First-principles data

GGA-PBE predicts that trigonal Pt2Al3 (space group P-3m1) has an average volume per atom of 16.3 Å³ per atom.